Computed values

Calculations on Ca$_3$MgPd$_2$ (space group Immm, #71) with r2SCAN meta-GGA yield a shortest Ca–Pd distance of 2.89 angstrom and a shortest Mg–Pd distance of 2.93 angstrom.

With r2SCAN meta-GGA, we obtain for ordered Hf$_{0.5}$Zr$_{1.5}$Ag (space group P4mm, #99) a shortest Hf–Ag distance of 2.97 angstrom and a shortest Zr–Ag distance of 3.02 angstrom.

With r2SCAN meta-GGA, we obtain for Ga$_2$Sc$_3$Zn$_7$ (space group R$\bar{3}$m, #166) a NN Zn–Zn separation of 2.55 angstrom, a shortest Zn–Ga distance of 2.59 angstrom, a shortest Sc–Zn distance of 2.98 angstrom and a shortest Sc–Ga distance of 3.02 angstrom.

With r2SCAN+rVV10, we obtain for CsSe$_4$Tl$_2$V (space group I$\bar{4}$2m, #121) a shortest V–Se distance of 2.28 angstrom, a shortest Tl–Se distance of 3.13 angstrom and a shortest Cs–Se distance of 3.53 angstrom.

With r2SCAN meta-GGA, we obtain for La2Fe4Co13 (space group R3m) a shortest Fe–Co distance of 2.30 angstrom, a NN Co–Co separation of 2.36 angstrom and a shortest La–Co distance of 3.02 angstrom.

Calculations on Mn$_3$O$_8$Zn$_3$ (space group C2/m, #12) with r2SCAN+U yield a shortest Mn–O distance of 1.90 angstrom and a shortest Zn–O distance of 1.95 angstrom.

Calculations on C18H13AuFP (space group P-1) with r2SCAN+rVV10 yield a shortest C–H distance of 1.08 angstrom, a shortest C–F distance of 1.36 angstrom, a NN C–C separation of 1.38 angstrom, a shortest C–P distance of 1.81 angstrom and a shortest Au–C distance of 2.06 angstrom.

With r2SCAN+rVV10, we obtain for Cl$_4$Ge$_3$S (space group Cc, #9) a shortest Ge–Cl distance of 2.29 angstrom and a shortest Ge–S distance of 2.40 angstrom.

With r2SCAN meta-GGA, we obtain for BaPt$_2$Si$_2$ (space group C2/m, #12) a shortest Pt–Si distance of 2.41 angstrom and a shortest Ba–Si distance of 3.37 angstrom.

With r2SCAN+rVV10, we obtain for AsBa$_3$N (space group P6$_3$/mmc, #194) a shortest Ba–N distance of 2.64 angstrom and a shortest Ba–As distance of 3.63 angstrom.

Calculations on NZr$_2$ (space group I4$_1$/amd, #141) with r2SCAN meta-GGA yield a shortest Zr–N distance of 2.24 angstrom.

Calculations on CsF$_6$HPt (space group C2, #5) with r2SCAN meta-GGA yield a shortest H–F distance of 1.15 angstrom, a shortest Pt–F distance of 1.89 angstrom and a shortest Cs–F distance of 2.98 angstrom.